Computed values

CrRu4 (space group I4/m) | RPA@PBEsol (remark: doubtful: it includes the strain energy of another functional's geometry) | ΔEf: 0.11 eV atom⁻¹
Ba2PdAu3Ga4 (space group P-4m2) | r2SCAN+SOC | ΔEf: -0.67 eV atom⁻¹
CrInAl2 (space group I4/mmm) | r²SCAN | ΔEf: 0.00 eV atom⁻¹
SnWSe4 (space group C2/m) | rVV10 | ΔEf: -0.24 eV atom⁻¹
WHf2S4Se2 (space group P3m1) | mBEEF (remark: doubtful: it includes the strain energy of another functional's geometry) | ΔEf: -1.11 eV atom⁻¹
ScNi4Co (space group F-43m) | OFR2 | ΔEf: -0.22 eV atom⁻¹
Sr4CaS5 (space group I4/mmm) | r²SCAN | ΔEf: -2.45 eV atom⁻¹
GeWS2Se2 (space group P-3m1) | rev-vdW-DF2 | ΔEf: -0.32 eV atom⁻¹
CuInSn6 (space group R-3) | HSE | ΔEf: 0.14 eV atom⁻¹
Ge2CdBr6 (space group P-31m) | revTPSS (remark: doubtful: it includes the strain energy of another functional's geometry) | ΔEf: -0.74 eV atom⁻¹
HfSnS4 (space group C2/m) | r²SCAN (remark: doubtful: it includes the strain energy of another functional's geometry) | ΔEf: -1.10 eV atom⁻¹
BiSF (space group P3m1) | SevenNet-l3i5+D3(BJ) (machine-learned potential) | ΔEf: -1.32 eV atom⁻¹
BaOsGeO6 (space group P312) | vdW-DF-C09 (remark: doubtful: it includes the strain energy of another functional's geometry) | ΔEf: -1.88 eV atom⁻¹
BaLa5S8 (space group I-4) | DFT-LDA (remark: doubtful: it includes the strain energy of another functional's geometry) | ΔEf: -2.32 eV atom⁻¹
Ti2NbSb (space group P4/mmm) | r²SCAN | ΔEf: -0.40 eV atom⁻¹
NbS2 (niobium(IV) sulfide) (space group Pa-3) | DFT-LDA (remark: doubtful: it includes the strain energy of another functional's geometry) | ΔEf: -0.94 eV atom⁻¹ [lab value: NbS2 (phase not stated): formation enthalpy -356 kJ/mol (298.15 K)]
GdNbSe4 (space group C2/c) | GGA-PBEsol | ΔEf: -1.11 eV atom⁻¹
SrSnS3 (space group Cmcm) | PET-MAD-S 1.6 (machine-learned potential) | ΔEf: -1.28 eV atom⁻¹
LuFeSi (space group P4/nmm) | HSE | ΔEf: -0.28 eV atom⁻¹
La4NbAs2Te (space group P2/m) | r2SCAN+SOC | ΔEf: -0.92 eV atom⁻¹
PbSnSSe (space group Pmm2) | rVV10 | ΔEf: -0.55 eV atom⁻¹
LiLa2O3H (space group Immm) | SevenNet-l3i5 (machine-learned potential) | ΔEf: -2.56 eV atom⁻¹
C18H8N4Te2 (space group C2/m) | MACE-MPA-0 (machine-learned potential) (remark: doubtful: it includes the strain energy of another functional's geometry) | ΔEf: 0.09 eV atom⁻¹
CdC2N2S2 (space group C2/c) | PET-OMAD-S (machine-learned potential) | ΔEf: 0.15 eV atom⁻¹ [lab value: CdC2N2S2 (phase not stated): formation enthalpy 12.43 kcal/mol (298 K)]